Simulation summary

unsupported (111) nanosheet comprising 6 cationic layers of orthorhombic Pca21-Hf₀.₅Zr₀.₅O₂, polar axis c, Hf and Zr in alternate planes, with 1 × (OH⁻ added on the positive face and H⁺ added on the negative face), doped with 1 Sr for Hf and 1 O vacancy per 45 Å² cell, dopants in the outermost cation layer at the polarization's positive face
functional: r2SCAN on r2SCAN+rVV10 geometries
remark: not checked against measurements; includes a lasting rearrangement of the host
energy of solution of rock-salt SrO with formation of monoclinic HfO₂: -1.771 eV per Sr